Simulation summary

diamond cubic Si in Fd-3m, vacancy of Si next to interstitial F, charge -1, spin 1, about C3v symmetry, nucleus: F with 1 Si at 1.63 Å, part of the defect, 2.82 Å from the atom with the most spin by r2SCAN on HSE06 geometries → atomic spin population (Voronoi partitioning) 0.063 electrons
low quartz (O2Si), C atom occupying an O lattice site (C_O), charge +1, spin 1/2, about C1 symmetry, nucleus: Si with 3 O at 1.58 to 1.86 Å and 1 C at 1.84 Å, part of the defect, 1.84 Å from the atom with the most spin by PBEsol on HSE06 geometries (remark: this charge is never the stable one) → atomic spin population (Voronoi partitioning) 0.024 electrons
monoclinic HfO2, Nb atom occupying a Hf lattice site (Nb_Hf), charge -1, spin 1, about C1 symmetry, nucleus: Hf with 7 O at 2.05 to 2.26 Å, 3.39 Å from the atom with the most spin by PBEsol on HSE06 geometries → atomic spin population (Voronoi partitioning) 0.021 electrons
β-N4Si3, Au atom occupying a Si lattice site (Au_Si), charge 0, spin 1/2, about C1 symmetry, nucleus: Au with 4 N at 1.95 to 2.14 Å, part of the defect, 2.14 Å from the atom with the most spin by DD-PBE0 on HSE06 geometries (remark: the ground state is unsure) → atomic spin population (Voronoi partitioning) 0.281 electrons
4H-CSi, F interstitial defect complexed with a F interstitial defect (F_i–F_i), 4H polytype, charge -1, spin 1/2, about Cs symmetry, nucleus: Si with 4 C at 1.85 to 1.89 Å, 4.36 Å from the atom with the most spin, mean of 2 alike by DD-PBE0 on HSE06 geometries (remark: this charge is never the stable one) → atomic spin population (Voronoi partitioning) 0.012 electrons